DFT results

compound  symmetry  system  method  remark  result
Cd$_{2}$SSe  Pmm2  neutral vacant Cd site (Va$_{\mathrm{Cd}}$) (site 6 of 6), vs. pure elements, 32 atoms/cell  HSE06  doubtful: it includes the strain energy of another functional's geometry  formation energy 4.5 eV
MgBe$_{7}$C$_{4}$  P$\bar{4}$3m  -  SG4  -  volume 7 Å³ per atom
La$_{5}$AgSe$_{8}$  I$\bar{4}$  Se-site S (S$_{\mathrm{Se}}$) (site 1 of 2), on 1 of 16 sublattice sites  PBEsol  -  calculated widest gap near the Fermi level 1.305 eV; calculated gap between filled and empty levels 1.305 eV
ZnCdMnNbO$_{6}$  P1  -  PBEsol  -  net magnetic moment 0.4 μB per atom